orthorhombic Li₅OBr₃ [Cmmm]
functional: PBE
formation energy per atom: -1.6 eV atom⁻¹